Task: estimate the GW (G0W0@r2SCAN) result for Hg4O2BrF (Cc) (start: r²SCAN).
Answer: calculated bandgap energy 2.84 eV

Q: What does DFT (r2SCAN) give for orthorhombic IrRhLa₂ (Amm2)?
A: The cell volume per atom is 23.8 Å³/atom.

Task: estimate the DFT (r2SCAN) result for orthorhombic TaNiS₂ (Pnma) (no spin).
Answer: theoretical density 8.01 g/cm^3, energy of cohesion 5.51 eV per atom and density of states at the Fermi energy 0.624 per eV per atom

Task: estimate the DFT (r2SCAN) result for orthorhombic Tl₃Mg₄Gd (Amm2).
Answer: ΔH_f -0.08 eV per atom